Compound & Case & Method & Remark & E$_{z}$ in the film (+z along the out-of-plane polarization) [MV/cm] \\
\hline
a shorted capacitor of wurtzite Al0.67Sc0.33N (0001) between B-ended TiB2(0001) electrodes & 8 cation planes thick, ordered alloy with zigzag chains of the rarer cation, AlB2-type TiB2 strained to fit the film, abrupt single-domain model & LDA on r2SCAN+rVV10 geometries & not checked against measurements; the electrode is strained by up to 6.8%; an electrode reconstructed & 7.3 \\
wurtzite-phase Al$_{0.67}$Sc$_{0.33}$N(0001) layer between two platinum (111) contacts held at the same potential & 8 cation planes thick, ordered alloy with zigzag chains of the rarer cation, fcc Pt strained to fit the film, abrupt single-domain model, with 1/3 N removed for each outermost cation at its top interface, polarized away from the top interface & r2SCAN+rVV10 & not checked against measurements & 3.4 \\
a shorted capacitor of tetragonal (P4mm) PbTiO3 (001) between Ag(001) electrodes & 17 cation planes thick, ending in TiO2, fcc Ag strained to fit the film, abrupt single-domain model & LDA on r2SCAN+rVV10 geometries & not checked against measurements; the electrode is strained by up to 5.0%; carriers spilled into the film in r2SCAN+rVV10, so barriers and fields reflect a pinned band edge, not the interface & -3.2 \\
tetragonal-phase (P4mm) BaTiO$_{3}$(001) with SrO-terminated SrRuO$_{3}$(001) top and bottom contacts shorted together & 17 cation planes thick, ending in TiO2, cubic perovskite SrRuO3 strained to fit the film, abrupt single-domain model, with Zr in place of all the outermost cations at its top interface, polarized toward the top interface & TASK on r2SCAN+rVV10 geometries & not checked against measurements & -1.9 \\
tetragonal-phase (P4mm) PbZr$_{0.5}$Ti$_{0.5}$O$_{3}$(001) with NiO$_{2}$-terminated LaNiO$_{3}$(001) top and bottom contacts shorted together & 17 cation planes thick, ending in PbO, ordered alloy, cubic perovskite LaNiO3 strained to fit the film, abrupt single-domain model & LDA on r2SCAN+rVV10 geometries & not checked against measurements; the electrode is strained by up to 5.1%; sensitive to spin; carriers spilled into the film in r2SCAN+rVV10, so barriers and fields reflect a pinned band edge, not the interface & -3.1 \\
shorted FeCAP made of (001)-oriented Pca21 Hf$_{0.5}$Zr$_{0.5}$O$_{2}$ and Mo(110) electrodes & single-domain ordered alloy film of 8 cation planes, atomically sharp contacts to bcc molybdenum strained to match it, P with respect to cubic fluorite, 1/2 additional fluorine per outermost cation at the upper contact, polarized toward the lower contact & PBEsol on r2SCAN+rVV10 geometries & not checked against measurements & 0.7 \\
a shorted capacitor of polar (Pca21) Hf0.5Zr0.5O2 (001) between W(110) electrodes & 8 cation planes thick, ordered alloy, bcc W strained to fit the film, abrupt single-domain model, polarization counted from cubic fluorite, with 1/2 N added for each outermost cation at its top interface, polarized toward the top interface & LDA on r2SCAN+rVV10 geometries & not checked against measurements & 1.2 \\
tetragonal-phase (P4mm) BaTiO$_{3}$(001) with IrO$_{2}$-terminated SrIrO$_{3}$(001) top and bottom contacts shorted together & abrupt interfaces, cubic-phase perovskite SrIrO$_{3}$ strained to match a single-domain, BaO-terminated film of 17 cation planes & PBEsol on r2SCAN+rVV10 geometries & not checked against measurements; a band edge is near the Fermi level in r2SCAN+rVV10, so carriers may spill into the film & -2.2 \\
a shorted capacitor of wurtzite Al0.67Sc0.33N (0001) between Al-ended RhAl(001) electrodes & 8 cation planes thick, ordered alloy with zigzag chains of the rarer cation, CsCl-type RhAl strained to fit the film, abrupt single-domain model & PBEsol on r2SCAN+rVV10 geometries & not checked against measurements; the electrode is strained by up to 5.3%; a band edge may be pinned at the Fermi level & 5.7 \\
short-circuited TiN(111)/Al$_{0.67}$Sc$_{0.33}$N(0001)/TiN(111) capacitor with a wurtzite film and Ti-terminated electrodes & 8 cation planes thick, ordered alloy with zigzag chains of the rarer cation, rock-salt TiN strained to fit the film, abrupt single-domain model, with 1/3 N removed for each outermost cation at its top interface, polarized away from the top interface & LDA on r2SCAN+rVV10 geometries & not checked against measurements; the electrode is strained by up to 5.6%; a band edge may be pinned at the Fermi level & 7.1 \\
slab of Pca2_1 Hf$_{0.5}$Zr$_{0.5}$O$_{2}$(001) in contact on both sides with the (001) surface of short-circuited copper electrodes & film thickness 8 cation planes, chemically ordered alloy, face-centered cubic copper strained in-plane to match the film, atomically sharp interfaces, single-domain state, P measured from cubic fluorite & RPBE on r2SCAN+rVV10 geometries & not checked against measurements & 0.3 \\
wurtzite-phase AlN(0001) layer between two iridium (111) contacts held at the same potential & 8 cation layers thick, fcc Ir strained to match the film, abrupt interfaces, single domain & LDA on r2SCAN+rVV10 geometries & not checked against measurements & 1.0 \\
short-circuited NbN(111)/GaN(0001)/NbN(111) capacitor with a wurtzite film and N-terminated electrodes & film: 8 cation layers, single domain, electrodes: cubic (B1) NbN strained to film, interfaces: abrupt & LDA on r2SCAN+rVV10 geometries & not checked against measurements & -2.0 \\
a shorted capacitor of wurtzite AlN (0001) between Ta-ended TaC(111) electrodes & 8 cation planes thick, rock-salt TaC strained to fit the film, abrupt single-domain model & r2SCAN+rVV10 & not checked against measurements & -5.0 \\
a shorted capacitor of wurtzite AlN (0001) between O-ended RuO2(101) electrodes & 8 cation planes thick, rutile RuO2 strained to fit the film, single domain & TASK on r2SCAN+rVV10 geometries & not checked against measurements; an electrode reconstructed; an interface reacted & -8.5 \\
slab of Pca2_1 Hf$_{0.5}$Zr$_{0.5}$O$_{2}$(001) in contact on both sides with the (001) surface of short-circuited nickel electrodes & film thickness 8 cation planes, chemically ordered alloy, face-centered cubic nickel strained in-plane to match the film, atomically sharp interfaces, single-domain state, P measured from cubic fluorite & LDA on r2SCAN+rVV10 geometries & not checked against measurements & 0.9 \\